DFT results

Formula; Symmetry; System; expt.; Theory; Remark; Surface energy σ [J/m²]
(11-20) hexagonal NiFe surface; P-6m2; film thickness 8.6 Å; -; DFT-PBE; doubtful: it includes the strain energy of another functional's geometry; 2.53
tetragonal zirconium oxide (ZrO2); P4_2/nmc; (100) surface, film thickness 9.0 Å; ZrO2 (tetragonal, P42/nmc): mean surface energy = 0.9 J/m² (nanostructure, surface enthalpy, nanocrystalline samples, area from XRD crystallite size, oxide melt solution calorimetry); DFT-PBE; -; 1.32
(100) tetragonal ordered Si2.5Ge1.5C surface; I-4m2; film thickness 3.6 Å; -; PET-OMAD-S (machine-learned potential); -; 0.90
(10-10) rhombohedral ordered Ga0.5Al0.5 surface; R-3m; film thickness 10.0 Å; -; DFT-PBEsol; -; 0.74
InGa4Sb5; R3m; (11-20) surface, 8.9 Å film; -; DFT-PBE; -; 0.40
PtPdSi2; Pmn21; (010) surface, 16.6 Å film; -; DFT (r2SCAN); -; 1.67
NbAs2; C2/m; (100) surface, 8.1 Å film; -; revPBE; doubtful: it includes the strain energy of another functional's geometry; 1.28
PtS; P42/mmc; (101) surface, 15.1 Å film; -; DFT-PBEsol; -; 0.92
(010) orthorhombic TiGeSi surface; Fdd2; film thickness 4.3 Å; -; DFT-PBE; doubtful: it includes the strain energy of another functional's geometry; 1.51
(100) monoclinic Pd2Au3Ag surface; C2/m; film thickness 9.3 Å; -; EAM (force field); -; 1.10
greenockite (cadmium(II) sulfide); -; (11-20) surface, film thickness 8.4 Å; -; DFT (LDA); -; 0.52
Ga5P4As; Imm2; (100) surface, 3.9 Å film; -; MACE-MPA-0 (machine-learned potential); -; 0.64
(100) monoclinic TaMoGe2Si2 surface; C2/m; film thickness 4.1 Å; -; DFT-PBE; doubtful: it includes the strain energy of another functional's geometry; 1.58
Ga2AlAsSb2; P3m1; (11-20) surface, 4.2 Å film; -; DFT (r2SCAN); -; 0.47
rhombohedral potassium yttrium tetrafluoride (KYF4); R-3m; (11-20) surface, film thickness 10.1 Å; -; r²SCAN+SOC; -; 0.51
cubic aluminium nitride (AlN); F-43m; (110) surface, film thickness 18.6 Å; -; DFT (LDA); doubtful: it includes the strain energy of another functional's geometry; 2.56
(0001) A-type lanthanum(III) oxide surface; -; film thickness 18.5 Å; -; DFT-PBE; -; 0.63
(11-20) rhombohedral ordered CdS0.6Se0.4 surface; R3m; film thickness 8.4 Å; -; Stillinger-Weber (force field); -; 0.85
(001) CrB-type calcium monosilicide surface; -; film thickness 7.7 Å; -; DFT (LDA); doubtful: it includes the strain energy of another functional's geometry; 1.06
(001) monoclinic TiIrSi2 surface; P2_1/m; film thickness 12.0 Å; -; DFT-PBE; doubtful: it includes the strain energy of another functional's geometry; 1.78
hcp Cu; P63/mmc; (0001) surface, 10.3 Å film; Cu (Fm-3m): mean surface energy = 1.65 J/m² (solid-vapour); DFT (r2SCAN); doubtful: it includes the strain energy of another functional's geometry; 1.53
hexagonal molybdenum mononitride (MoN); P6_3/mmc; (11-20) surface, film thickness 5.7 Å; -; vdW-DF-cx; doubtful: it includes the strain energy of another functional's geometry; 2.90
(010) wolframite-type magnesium wolframate surface; P2/c; film thickness 5.8 Å; -; DFT (r2SCAN); -; 0.64
(11-20) rhombohedral RuIr surface; R-3m; film thickness 8.1 Å; -; DFT (LDA); doubtful: it includes the strain energy of another functional's geometry; 3.83